Computed values

| Crystal | Space group | Case | Functional | Work function [eV] |
|---|---|---|---|---|
| Ti3Nb3GeSi2 | - | (10-10) surface slab, about 12 Å thick (on the ordered crystal's own axes), with Sn for the outermost Si | HSE06 | 4.4 |
| La5RuSe4 | I4/m | (110) surface, 13.4 Å film | r2SCAN | 2.6 |